First-principles data

A surface Si atom (bonded to H and 3 Si; 1.3 Å below the adsorbate-free surface's top heavy atom) beside reacted acetylacetone (enol) (split into C5H7O2 (on Si) and H (on Si)) on bare Si(111), with adatoms and rest atoms (2×2) (coverage 0.65 per nm²) was studied in r2SCAN ΔSCF on r2SCAN+rVV10 geometries (remark: the real surface's full reconstruction is left out; other products may be lower), where its core-level Si 2p3/2 binding energy (from the vacuum level of the adsorbate-free surface, calibrated to one measured line) equals 104.09 eV, its core-level Si 2p3/2 binding-energy shift (relative to the substrate's own line) equals 0.01 eV, its initial-state part of the Si 2p3/2 shift (relative to the substrate's own line) equals -0.19 eV and its final-state (screening) part of the Si 2p3/2 shift (relative to the substrate's own line) equals 0.20 eV. Within PBEsol ΔSCF on r2SCAN+rVV10 geometries, a Si atom (bonded to 4 Br, and to O and Ir of the surface) of intact adsorbed SiBr4 on Ir(111), with a quarter layer of O in fcc hollows (2×2) (coverage 0.98 per nm²) (remark: its lab check passed, but had no case like this; at best metastable, as a reacted form is lower) is found to have a core-level Si 2p3/2 binding energy (from the Fermi level, calibrated to one measured line) of 101.33 eV. A Si atom (in Cl4Si2; bonded to Cl and Si, and to 2 O of the surface) of reacted Si2Cl6 (split into Cl4Si2 (on O) and 2 × Cl (on Hf)) on (-111)-oriented monoclinic HfO$_2$ with a hydroxylated surface holding 2.3 terminal OH, 2.3 bridged OH and 2.3 H$_2$O per square nanometre (adsorption density 0.76 nm⁻²) was studied in r2SCAN ΔSCF on r2SCAN+rVV10 geometries (remark: its lab check passed, but had no case like this; other products may be lower), where its core-level Si 2p3/2 binding energy (from the vacuum level of the adsorbate-free surface, calibrated to one measured line) equals 107.18 eV. Within PBEsol ΔSCF on r2SCAN+rVV10 geometries, a Si atom (in SiH3; bonded to 3 H, and to O of the surface) of the adsorbed product of the step O-H* + SiH3(NiPr2) → O-SiH3* + HNiPr2 on GaN(0001) with 75% OH and 25% H$_2$O on the top-layer Ga sites (adsorption density 0.95 nm⁻²) (remark: its lab check passed, but had no case like this; the slab has an unscreened polarization field; the surface is metastable, as it has a lower form; the slab's own field lowers the top's lines by roughly 0.2 eV against the substrate's; the product may have lower forms) is found to have a core-level Si 2p3/2 binding energy (from the vacuum level of the adsorbate-free surface, calibrated to one measured line) of 105.72 eV. A Si atom (in Cl2HSi; bonded to H and 2 Cl, and to O of the surface) of reacted SiHCl3 (split into Cl2HSi (on Ga and O) and Cl (on Ga)) on pristine (010) facet of β-phase Ga$_2$O$_3$ (adsorption density 0.73 nm⁻²) was studied in PBEsol ΔSCF on r2SCAN+rVV10 geometries (remark: its lab check passed, but had no case like this; the surface is metastable, as it has a lower form; other products may be lower), where its core-level Si 2p3/2 binding energy (from the vacuum level of the adsorbate-free surface, calibrated to one measured line) equals 108.90 eV. A surface Si atom (bonded to O, Si and Ge, and to C of the adsorbate; 1.4 Å below the adsorbate-free surface's top heavy atom) beside reacted ZnEt2 (split into C2H5Zn (on Ge and O) and C2H5 (on Si)) on (OH + H)/Si$_{0.5}$Ge$_{0.5}$(100) (Si–OH and Ge–H on each dimer, alternate sides of the row) (adsorption density 0.82 nm⁻²) was studied in r2SCAN ΔSCF on r2SCAN+rVV10 geometries (remark: its lab check passed, but had no case like this; one random arrangement of the alloy; other products may be lower), where its core-level Si 2p3/2 binding energy (from the vacuum level of the adsorbate-free surface, calibrated to one measured line) equals 104.79 eV, its core-level Si 2p3/2 binding-energy shift (relative to the substrate's own line) equals 1.16 eV, its initial-state part of the Si 2p3/2 shift (relative to the substrate's own line) equals 0.59 eV and its final-state (screening) part of the Si 2p3/2 shift (relative to the substrate's own line) equals 0.57 eV. Within RPBE ΔSCF on r2SCAN+rVV10 geometries, a Si atom (in SiH; bonded to H, and to 3 Pt of the surface) of reacted SiH2I2 (split into SiH (on Pt), H (on Pt) and 2 × I (on Pt)) on bare (111)-oriented platinum surface (adsorption density 0.94 nm⁻²) (remark: its lab check passed, but had no case like this; other products may be lower) is found to have a core-level Si 2p3/2 binding energy (from the Fermi level, calibrated to one measured line) of 99.65 eV. A Si atom (in a molecule with no bond to the surface; bonded to F and 3 C) of intact adsorbed SiMe3F on a-SiO$_2$ (4.1 OH/nm²) (adsorption density 0.69 nm⁻²) was studied in PBEsol ΔSCF on r2SCAN+rVV10 geometries (remark: its lab check passed, but had no case like this; one small patch, and a learned potential made the glass; the surface is metastable, as it has a lower form), where its core-level Si 2p3/2 binding energy (from the vacuum level of the adsorbate-free surface, calibrated to one measured line) equals 106.50 eV and its core-level Si 2p3/2 binding-energy shift (relative to the substrate's own line) equals -2.09 eV. A Si atom (bonded to 3 C and Cl) of intact adsorbed SiMe3Cl on AlN(0001), with three F for every four top Al atoms (coverage 1.00 per nm²) was studied in r2SCAN ΔSCF on r2SCAN+rVV10 geometries (remark: its lab check passed, but had no case like this; the slab has an unscreened polarization field; the slab's own field lowers the top's lines by roughly 0.55 eV against the substrate's; at best metastable, as a reacted form is lower; a bond of the surface opens), where its core-level Si 2p3/2 binding energy (from the vacuum level of the adsorbate-free surface, calibrated to one measured line) equals 108.01 eV. Within RPBE ΔSCF on r2SCAN+rVV10 geometries, a Si atom (in SiH; bonded to H, and to 4 Ta of the surface) of reacted SiH2Cl2 (split into SiH (on Ta), H (on Ta) and 2 × Cl (on Ta)) on bare (110)-oriented tantalum surface (adsorption density 0.81 nm⁻²) (remark: its lab check passed, but had no case like this; other products may be lower) is found to have a core-level Si 2p3/2 binding energy (from the Fermi level, calibrated to one measured line) of 98.27 eV. A Si atom (in a molecule with no bond to the surface; bonded to 3 H and N) of intact adsorbed SiH3(NiPr2) on bare (111)-oriented rhodium surface (adsorption density 1.01 nm⁻²) was studied in r2SCAN ΔSCF on r2SCAN+rVV10 geometries (remark: its lab check passed, but had no case like this; at best metastable, as a reacted form is lower; the hole is probably overscreened in this small cell; a charge-transfer final state, so the main line may lie higher), where its core-level Si 2p3/2 binding energy (from the Fermi level, calibrated to one measured line) equals 101.07 eV. Within HSE06 ΔSCF on r2SCAN+rVV10 geometries, a Si atom (in Cl4Si2; bonded to 3 Cl and Si, and to N of the surface) of reacted Si2Cl6 (split into Cl4Si2 (on N and Si) and 2 × Cl (on Si)) on pristine (0001) facet of β-phase Si$_3$N$_4$ (adsorption density 0.67 nm⁻²) (remark: its lab check passed, but had no case like this; the surface is metastable, as it has a lower form; other products may be lower) is found to have a core-level Si 2p3/2 binding energy (from the vacuum level of the adsorbate-free surface, calibrated to one measured line) of 108.62 eV and a core-level Si 2p3/2 binding-energy shift (relative to the substrate's own line) of 1.81 eV. Within HSE06 ΔSCF on r2SCAN+rVV10 geometries, a surface Si atom (bonded to 3 C, and to Cl of the adsorbate; 0.2 Å below the adsorbate-free surface's top heavy atom; one of 2 alike) beside reacted SiCl4 (split into Cl3Si (on C and Si) and Cl (on Si)) on bare 4H-SiC(11-20) (coverage 0.93 per nm²) (remark: its lab check passed, but had no case like this; other products may be lower) is found to have a core-level Si 2p3/2 binding energy (from the vacuum level of the adsorbate-free surface, calibrated to one measured line) of 105.93 eV and a core-level Si 2p3/2 binding-energy shift (relative to the substrate's own line) of 0.37 eV. A Si atom (in SiH3; bonded to 3 H, and to Ge of the surface) of reacted SiH3Cl (split into SiH3 (on Ge) and Cl (on Ge)) on bare Ge(100) p(2×2) surface with tilted dimers (adsorption density 0.78 nm⁻²) was studied in r2SCAN ΔSCF on r2SCAN+rVV10 geometries (remark: its lab check passed, but had no case like this; other products may be lower), where its core-level Si 2p3/2 binding energy (from the vacuum level of the adsorbate-free surface, calibrated to one measured line) equals 104.89 eV. Within r2SCAN ΔSCF on r2SCAN+rVV10 geometries, a Si atom (in BrH2Si; bonded to 2 H and Br, and to 3 Cu of the surface) of reacted SiH2Br2 (split into BrH2Si (on Cu) and Br (on Cu)) on bare (111)-oriented copper surface (adsorption density 1.14 nm⁻²) (remark: its lab check passed, but had no case like this; other products may be lower) is found to have a core-level Si 2p3/2 binding energy (from the Fermi level, calibrated to one measured line) of 100.25 eV. Within PBEsol ΔSCF on r2SCAN+rVV10 geometries, a Si atom (in C3H9Si; bonded to 3 C, and to Al of the surface) of the adsorbed product of the step SiHMe3 → SiMe3* + H* on bare (111)-oriented aluminum surface (adsorption density 0.91 nm⁻²) (remark: its lab check passed, but had no case like this; the product may have lower forms) is found to have a core-level Si 2p3/2 binding energy (from the Fermi level, calibrated to one measured line) of 99.45 eV. Within PBEsol ΔSCF on r2SCAN+rVV10 geometries, a Si atom (bonded to 2 H and 2 Cl, and to O of the surface) of intact adsorbed SiH2Cl2 on hydroxylated wz-ZnO(0001) (5.6 μ-OH nm⁻²) (adsorption density 0.92 nm⁻²) (remark: its lab check passed, but had no case like this; the slab has an unscreened polarization field; the slab's own field lowers the top's lines by roughly 0.2 eV against the substrate's; at best metastable, as a reacted form is lower; a bond of the surface opens) is found to have a core-level Si 2p3/2 binding energy (from the vacuum level of the adsorbate-free surface, calibrated to one measured line) of 105.13 eV. Within RPBE ΔSCF on r2SCAN+rVV10 geometries, a surface Si atom (bonded to 4 Ni and Si, and to Zr of the adsorbate; 0.2 Å above the adsorbate-free surface's top heavy atom) beside intact adsorbed Zr(NEtMe)4 on clean NiSi(010) (Pnma setting, b the shortest axis) (adsorption density 0.44 nm⁻²) (remark: its lab check passed, but had no case like this; the thin slab distorts; the surface is metastable, as it has a lower form; partly dissociated, with a bond stretched by over 18%) is found to have a core-level Si 2p3/2 binding energy (from the Fermi level, calibrated to one measured line) of 98.80 eV and a core-level Si 2p3/2 binding-energy shift (relative to the substrate's own line) of -0.88 eV. A surface Si atom (bonded to 4 Co and 2 Si, and to P of the adsorbate; 1.5 Å below the adsorbate-free surface's top heavy atom) beside reacted PCl3 (split into P (on Co and Si), 2 × Cl (on Si) and Cl (on Co and Si)) on bare CoSi2(111), ending in a Si-Co-Si trilayer (coverage 0.91 per nm²) was studied in r2SCAN ΔSCF on r2SCAN+rVV10 geometries (remark: its lab check passed, but had no case like this; other products may be lower), where its core-level Si 2p3/2 binding energy (from the Fermi level, calibrated to one measured line) equals 99.60 eV, its core-level Si 2p3/2 binding-energy shift (relative to the substrate's own line) equals 0.21 eV, its initial-state part of the Si 2p3/2 shift (relative to the substrate's own line) equals 0.19 eV and its final-state (screening) part of the Si 2p3/2 shift (relative to the substrate's own line) equals 0.02 eV. Within PBEsol ΔSCF on r2SCAN+rVV10 geometries, a Si atom (bonded to 3 C and Cl) of intact adsorbed SiMe3Cl on adsorbate-free hexagonal La$_2$O$_3$(0001) (adsorption density 0.83 nm⁻²) (remark: its lab check passed, but had no case like this; at best metastable, as a reacted form is lower; a little less sure, as it converged slowly) is found to have a core-level Si 2p3/2 binding energy (from the vacuum level of the adsorbate-free surface, calibrated to one measured line) of 106.33 eV. Within HSE06 ΔSCF on r2SCAN+rVV10 geometries, a Si atom (bonded to 4 O) of intact adsorbed Si(OEt)4 on bare, unpassivated (110) GaAs (adsorption density 0.74 nm⁻²) (remark: its lab check passed, but had no case like this) is found to have a core-level Si 2p3/2 binding energy (from the vacuum level of the adsorbate-free surface, calibrated to one measured line) of 108.36 eV. Within PBEsol ΔSCF on r2SCAN+rVV10 geometries, a Si atom (bonded to 2 H and 2 I, and to O of the surface) of intact adsorbed SiH2I2 on bare, unpassivated (100) MgO (adsorption density 0.71 nm⁻²) (remark: its lab check passed, but had no case like this) is found to have a core-level Si 2p3/2 binding energy (from the vacuum level of the adsorbate-free surface, calibrated to one measured line) of 105.95 eV.